Formula; Method; Energy relative to the starting structure [eV]
Si: silicon with 3 Si added, in charge state +2, structure d22a92; r2SCAN meta-GGA; -0.22